P-doped amorphous SiO2 (PSG) with eight Si atoms for every P atom (simulation cell Si32P4O74), reaction Si-O + HCl → Si-Cl + H-O of one molecule with one Si-O bond, at a typical Si–O–Si linkage of 158°, breaking bond 1.61 Å, target Si bonded to 4 O, leaving O to 2 Si; r²SCAN+rVV10 (remark: the glass is a bond-switching model); theoretical Eg (Γ point, unreacted cell without the molecule) 5.77 eV; theoretical HOMO–LUMO gap of the reactant-complex cell at Γ 5.86 eV; theoretical HOMO–LUMO gap of the transition-state cell at Γ 5.38 eV; theoretical HOMO–LUMO gap of the product cell at Γ 5.88 eV
BPSG oxide with atomic ratios B/Si = 3/14 and P/Si = 2/14 (simulation cell Si28B6P4O75), reaction P-O + HF → P-F + H-O of one molecule with one P-O bond, one site chosen for a low-lying TS, bond length 1.56 Å, attacked P neighbors: 4 O, leaving O neighbors: 1 P + 1 Si, P–O–Si angle: 147°; PBE0-D3(BJ) on r²SCAN+rVV10 geometries (remark: the glass is a bond-switching model; the highest of 3 saddles; the H passes by way of another atom; a higher saddle may lie on the way); theoretical HOMO–LUMO gap of the transition-state cell at Γ 7.63 eV
a-HfAl2O5, reaction Hf-O + H2O → Hf-OH + H-O of one molecule with one Hf-O bond, one Hf–O bond (2.07 Å, chosen for a low saddle-point energy), Hf under attack 7-fold coordinated by O, leaving O shared by 2 Al and 1 Hf at 103° and 104° to the bond; r²SCAN+rVV10 (remark: a learned potential made the glass); theoretical Eg (Γ point, unreacted cell without the molecule) 4.63 eV; theoretical HOMO–LUMO gap of the reactant-complex cell at Γ 4.74 eV
amorphous InGaZnO4, reaction Ga-O + H2 → Ga-H + H-O of one molecule with one Ga-O bond, at one 2.13 Å bond picked for a low transition state, with the attacked Ga bonded to 5 O, and the leaving O to 2 Zn, 1 In and 1 Ga at angles of 93°, 121° and 129° to the bond; PBE0-D3(BJ) on r²SCAN+rVV10 geometries (remark: a learned potential made the glass; reducing the cations instead may be far more favourable); theoretical HOMO–LUMO gap of the transition-state cell at Γ 3.23 eV; theoretical HOMO–LUMO gap of the product cell at Γ 3.05 eV